First-principles data

HSE06+D3 run on InGaCl6 (space group C2), in the InAlCl6 lattice finished: theoretical band gap = 5.22 eV
GGA-PBEsol run on brookite TiO2 (space group Pbca), +1.5% biaxial strain in the (001) plane, other dimensions held finished: hole mass (harmonic mean over directions) = 1.535 m_e, energy relative to the unstrained cell = 6.248 meV/atom, mean in-plane stress, positive in tension = 6.765 GPa [measured: unstrained TiO2 (anatase, I41/amd): hole mass = 0.8 m_e]
GGA-PBEsol run on RbAgF6 (space group R-3) finished: volume = 15.8 Å³ per atom
GGA-PBEsol run on AgSnZnMnSe4 (space group C2), spiral magnetic structure, 120° turn angle finished: net moment = 0.00 μB per atom
TM run on Ti4CN3 (space group Cmmm) finished: density of states within about 0.2 eV of the Fermi level = 0.368 states/eV per atom
MACE-MPA-0 (machine-learned potential) run on Hf2MoCo6Al3 (space group P4/mmm), +3.6% biaxial strain in the (001) plane, other dimensions held (remark: doubtful: it relaxed to a cell whose proportions differ from the given one's by over 8%) finished: energy relative to the unstrained cell = 36.56 meV/atom, mean in-plane stress, positive in tension = 11.03 GPa
r²SCAN run on Mn5In (space group Cmmm), +2% uniaxial strain along [010] (remark: doubtful: it relaxed to a cell whose proportions differ from the given one's by over 8%) finished: volume = 16.2 Å³ per atom
optB88-vdW run on SnGeTe3 (space group P-31m) finished: volume = 33.4 Å³ per atom